Computed values

Crystal & Symmetry & Functional & Result \\
\hline
TaV2Sn & P4/mmm & r2SCAN & sizes of spin moments (with spin-orbit coupling, V) 1.67 μB \\
BaW2O6 & C2/m, No. 12 & r²SCAN+U shifted to the HSE06 gap & refractive index at long wavelengths 2.10; electronic permittivity 4.41; refractive index at 589 nm 2.35; birefringence at long wavelengths 0.342; birefringence at 589 nm 0.700; onset of direct absorption at 1 per μm 1.97 eV \\
LaY3 & Cmcm, No. 63 & r2SCAN & states at the Fermi level 1.05 per eV per atom \\
OsSe2Cl12 & Fdd2, No. 43 & r²SCAN+rVV10 & hole mass (along b) 4.4 m_e; hole mass (along a) 6.2 m_e \\